Calculated properties

r²SCAN+rVV10 run on TiOBr2 (No. 44) finished: density = 4.24 g/cm³, energy above competing phases = 98 meV/atom, cohesive energy = 4.69 eV/atom [observed: TiOBr2 (phase not stated): density = 3.42 g/cm³ (293 K)]
r²SCAN run on Cs2Pt3Tl5 (No. 191) finished: density = 7.42 g/cm³, energy above competing phases = -19 meV/atom, cohesive energy = 3.12 eV/atom, states at Fermi level = 0.29 per eV per atom
r²SCAN+rVV10 run on CsBCl4 (No. 62) finished: density = 2.85 g/cm³, energy above competing phases = -91 meV/atom, cohesive energy = 3.71 eV/atom
r²SCAN run on NaBa4B3N6 (No. 229) finished: density = 4.62 g/cm³, energy above competing phases = -39 meV/atom, cohesive energy = 5.22 eV/atom [observed: density = 4.61 g/cm³ (cubic, calculated from X-ray cell)]
r²SCAN run on Si5O9Br2 (R3m) finished: density = 2.11 g/cm³, energy above competing phases = 51 meV/atom, cohesive energy = 5.87 eV/atom
r²SCAN run on Hg2PCl2 (No. 14) finished: density = 6.83 g/cm³, energy above competing phases = -20 meV/atom, cohesive energy = 1.97 eV/atom
r²SCAN run on PbGaF7 (Imma) finished: density = 4.78 g/cm³, energy above competing phases = 35 meV/atom, cohesive energy = 3.71 eV/atom
r²SCAN run on KSbO3 (R-3) finished: density = 4.50 g/cm³, energy above competing phases = -81 meV/atom, cohesive energy = 4.14 eV/atom
r²SCAN+U run on CsAgCrO5 (No. 11) finished: density = 4.19 g/cm³
r²SCAN run on ScCoSn (Pnma) finished: density = 6.65 g/cm³, energy above competing phases = 22 meV/atom, cohesive energy = 4.46 eV/atom, states at Fermi level = 0.32 per eV per atom
r²SCAN run on Mo2Ga2C (P63/mmc) finished: density = 7.89 g/cm³, energy above competing phases = 22 meV/atom, cohesive energy = 5.06 eV/atom, states at Fermi level = 0.35 per eV per atom
r²SCAN run on Ba2IrGa (No. 164) finished: density = 7.02 g/cm³, cohesive energy = 3.99 eV/atom, states at Fermi level = 0.635 per eV per atom